First-principles data

Within PBEsol, the (100) surface of MoIr2Co (I4/mmm) (3.8 Å film) is found to have a surface energy γ of 3.34 J/m^2.

hexagonal Laves phase Be2Re(10-10) surface (film 11.3 angstroms in thickness) was studied in HISS (remark: doubtful: it includes the strain energy of another functional's geometry), where its surface energy γ equals 4.20 J/m^2.

Ti3Zn2Ga(100) surface (Cmmm) (film 5.9 angstroms in thickness) was studied in LDA (remark: doubtful: it includes the strain energy of another functional's geometry), where its surface energy γ equals 2.03 J/m^2.

The (0001) surface of MnFe2Ni2 (R-3m) (8.0 Å film) was studied in PET-OMat-S (machine-learned potential), where its surface energy γ equals 2.33 J/m^2.

Within TM, LiAlSe2(110) surface (I-42d) (film 4.1 angstroms in thickness) is found to have a surface energy γ of 0.34 J/m^2.

Within HISS, the (11-20) surface of Ba4SSe3 (R-3m) (11.5 Å film) (remark: doubtful: it includes the strain energy of another functional's geometry) is found to have a surface energy γ of 0.69 J/m^2.

BaNiGe(100) surface (Pnma) (film 11.7 angstroms in thickness) was studied in optB88-vdW (remark: doubtful: it includes the strain energy of another functional's geometry), where its surface energy γ equals 0.84 J/m^2.

Within SCAN+rVV10, the (11-20) surface of LuTeH (P-6m2) (9.6 Å film) (remark: doubtful: it includes the strain energy of another functional's geometry) is found to have a surface energy γ of 0.95 J/m^2.